Within DFT (PBEsol), BaFeCoP2 (space group I-4m2, tetragonal) is found to have a formation energy of -0.95 eV/atom. Within DFT-LDA, Cs2K2Mg4SbAs3 (space group I4mm, tetragonal) (remark: doubtful: it includes the strain energy of another functional's geometry) is found to have a formation energy of -0.74 eV/atom. Ti8GaC4 (space group I4/m, tetragonal) was studied in MS0 (remark: doubtful: it includes the strain energy of another functional's geometry), where its formation energy equals -0.69 eV/atom. Li2MgZrS4 (space group P2/m, monoclinic) was studied in PET-MAD-S 1.6 (machine-learned potential), where its formation energy equals -1.74 eV/atom. MgCd4Te5 (space group R3m, rhombohedral) was studied in HSE06 hybrid DFT, where its formation energy equals -0.69 eV/atom. In3GaP3Sb (space group Amm2) was studied in r2SCAN+SOC (remark: doubtful: it includes the strain energy of another functional's geometry), where its formation energy equals -0.33 eV/atom. Within DFT-LDA, HgGeS (space group P3m1, trigonal) (remark: doubtful: it includes the strain energy of another functional's geometry) is found to have a formation energy of -0.11 eV/atom. A freestanding sheet of Mo2SeTe3 (space group P2/m, monoclinic) (1L) was studied in MS-PBEl (remark: doubtful: it includes the strain energy of another functional's geometry), where its formation energy equals -0.37 eV/atom. Within MACE-MPA-0 (machine-learned potential), BaTaSbO6 (space group P312, trigonal) is found to have a formation energy of -2.61 eV/atom. Ag4Cu (space group I4/m, tetragonal) was studied in OFR2 (remark: doubtful: it includes the strain energy of another functional's geometry), where its formation energy equals 0.07 eV/atom. Within r2SCAN+D3(BJ), Cu2SnGeO6 (space group Pmm2, orthorhombic) is found to have a formation energy of -1.22 eV/atom. Within vdW-DF3-opt1, BaPd2Ge (space group P63/mmc, hexagonal) (remark: doubtful: it includes the strain energy of another functional's geometry) is found to have a formation energy of -0.64 eV/atom. K2CdGeO4 (space group I-4, tetragonal) was studied in r2SCAN meta-GGA, where its formation energy equals -1.76 eV/atom. Within r2SCAN+D3(BJ)-ATM, Nb3WCN3 (space group P3m1) is found to have a formation energy of -1.04 eV/atom. Ta5W4Pd (space group P4/mmm, tetragonal) was studied in r2SCAN meta-GGA, where its formation energy equals -0.11 eV/atom. CaScCuSe3 (space group P21/m, monoclinic) was studied in MACE-MPA-0 (machine-learned potential), where its formation energy equals -1.43 eV/atom.